Calculated properties

compound; symmetry; system; functional; remark; result
AlOs; Pm-3m, #221; vacancy-mediated migration of Re, starting from Re on Os's site and a vacancy of Os, whose lowest pair has Re moved to Al's site; RPBE on r²SCAN geometries; "not checked against measurements; the host rearranges differently round the pair and the lone vacancy"; binding energy of the solute–vacancy pair (positive values mean binding) 0.05 eV
a-In-Zn-O (cation ratio In:Zn = 1:3); -; "O atom (neighbours Zn at 2.01 Å (which has 4 O), Zn at 2.02 Å (4 O), In at 2.17 Å (5 O), In at 2.36 Å (5 O); 2.58 Å from the defect) at an O vacancy (charge +2; the missing O was bonded to 2 In and 2 Zn; nearest metals In at 2.4 Å, In at 2.5 Å, Zn at 2.5 Å, Zn at 2.9 Å and Zn at 2.9 Å), 1 eV broadening, energy scale calibrated to ZnO's measured peak"; LAK with a full core hole on r²SCAN geometries; "such values missed their lab check; a learned potential made the glass"; "leading-edge position of the O K-edge XAS at σ_abs = 0.25 Mb 531.46 eV; O K-edge XAS centroid (528–548 eV) 537.98 eV; O K-edge NEXAFS peak position (1st of 3) 534.2 eV; photon energy of O K-edge absorption peak 2 of 3 537.4 eV; O K-edge absorption peak energy (3rd of 3 peaks) 544.2 eV"